Simulation summary

## (100) CCrS surface (space group Pmn21), 5.8-Å-thick slab
PBEsol results
remark: doubtful: the cells may differ in a second way, such as a distortion that only some of them made, so their differences needn't come from the stated change
work function: 5.04 eV